| compound | symmetry | system | theory | remark | result |
|---|---|---|---|---|---|
| NaFeP | P4/nmm | (101) surface, 16.4 Å film | PBEsol | - | mean distance to the nearest neighbour 2.407 Å; distance between the film's outermost nuclei 15.66 Å; shortest distance between two atoms 2.125 Å |
| ZrSe<sub>5</sub> (zirconium selenide) | No. 63 | 2D sheet, layer number N = 1 | r2SCAN+D3(BJ) | - | mean distance to the nearest neighbour 2.546 Å; height between the outermost atoms 5.289 Å; lattice constant a 3.712 Å; lattice constant b 12.35 Å |
| Pt-Ni compound PtNi<sub>3</sub> | No. 139 | (100)-oriented surface, 9.0 Å thick | r²SCAN | - | mean distance to the nearest neighbour 2.503 Å; distance between the film's outermost nuclei 7.233 Å; shortest distance between two atoms 2.464 Å |
| Pt2CuAl | I4/mmm | (100) surface, 8.0 Å film | r²SCAN | - | mean distance to the nearest neighbour 2.592 Å; distance between the film's outermost nuclei 6.109 Å; shortest distance between two atoms 2.560 Å |
| double perovskite MoFeCa2O6 | - | (010) face, t_film = 8.3 Å | PBEsol | - | mean distance to the nearest neighbour 1.959 Å; distance between the film's outermost nuclei 7.382 Å; shortest distance between two atoms 1.798 Å |
| Pt-Cu compound PtCu<sub>4</sub> | No. 87 | (001)-oriented surface, 5.5 Å thick | r²SCAN | - | mean distance to the nearest neighbour 2.527 Å; distance between the film's outermost nuclei 3.748 Å; shortest distance between two atoms 2.514 Å |
| Ca-Cu-Cd compound CaCu<sub>9</sub>Cd<sub>2</sub> | - | (100) thin film, ca. 8 Å thick, outermost cadmium exchanged for zinc | PBEsol | - | mean distance to the nearest neighbour 2.483 Å; height between the outermost atoms 6.939 Å; distance from a replaced site to the nearest atom of the rest of the film 2.597 Å |
| FeLuNO(110) surface | No. 123 | 4.6 Å thick | PBEsol | - | mean distance to the nearest neighbour 2.152 Å; distance between the film's outermost nuclei 2.562 Å; shortest distance between two atoms 2.150 Å |
| LaRuNiGa2 | P4/nmm | (100) surface, 6.5 Å film | r²SCAN | - | mean distance to the nearest neighbour 2.490 Å; distance between the film's outermost nuclei 4.702 Å; shortest distance between two atoms 2.343 Å |
| Sr2CoTcO6 | I4/m | (100) surface, 10.9 Å film | r²SCAN | not the ground state | mean distance to the nearest neighbour 1.982 Å; distance between the film's outermost nuclei 11.10 Å; shortest distance between two atoms 1.711 Å |
| Fe-Co compound Fe<sub>4</sub>Co | No. 164 | (10-11)-oriented surface, 8.4 Å thick | PBEsol | doubtful | mean distance to the nearest neighbour 2.358 Å; distance between the film's outermost nuclei 8.172 Å; shortest distance between two atoms 2.288 Å |
| Sr-Ca-Ag compound SrCaAg | No. 107 | (110)-oriented surface, 10.7 Å thick | r²SCAN | - | mean distance to the nearest neighbour 3.135 Å; distance between the film's outermost nuclei 8.481 Å; shortest distance between two atoms 3.044 Å |
| ordered In<sub>0.5</sub>Ga<sub>0.5</sub>As<sub>0.5</sub>Sb<sub>0.5</sub>(11-20) surface | No. 156 | 8.6 Å thick | PBEsol | - | mean distance to the nearest neighbour 2.532 Å; distance between the film's outermost nuclei 7.027 Å; shortest distance between two atoms 2.406 Å |
| LaRhGe<sub>2</sub> (lanthanum rhodium germanide) | No. 63 | (001)-oriented surface, 6.5 Å thick | r²SCAN | - | mean distance to the nearest neighbour 2.652 Å; distance between the film's outermost nuclei 4.467 Å; shortest distance between two atoms 2.422 Å |
| MgPt<sub>2</sub>Si<sub>2</sub> (magnesium platinum silicide) | No. 12 | (010)-oriented surface, 10.3 Å thick | r²SCAN | - | mean distance to the nearest neighbour 2.444 Å; distance between the film's outermost nuclei 9.321 Å; shortest distance between two atoms 2.321 Å |
| ordered In<sub>0.4</sub>Al<sub>0.6</sub>P<sub>0.8</sub>Sb<sub>0.2</sub>(010) surface | No. 8 | 6.1 Å thick | HSE06 | - | mean distance to the nearest neighbour 2.415 Å; distance between the film's outermost nuclei 4.976 Å; shortest distance between two atoms 2.312 Å |